{"formula": "TaNb2VO8", "sg": "P-1, no. 2", "xc": "PBEsol", "density of states within about 0.4 eV of the Fermi energy [states/eV per atom]": 0.498, "spin polarisation of the electronic states near the Fermi level [%]": 32.21, "maximum spin magnetic moment on a single atom [μ_B]": 1.968}
{"formula": "HgZn7Se7S", "sg": "Pm, no. 6", "xc": "PBE", "formation energy per atom [eV per atom]": -0.63}